DFT results

Within DFT-PBEsol, triclinic Ru₃As₂P₁₀ (#1) is found to have a G_VRH of 102.4 GPa, an E_Hill of 251.4 GPa, a highest zone-center phonon frequency of the computed cell of 506.1 cm⁻¹, a ΔE_mix vs. P1̄ RuP₄ and P1̄ RuAs₄ of 19.19 meV/atom, a ν (Hill average) of 0.228 and a polycrystalline longitudinal sound velocity of 7.389 km/s.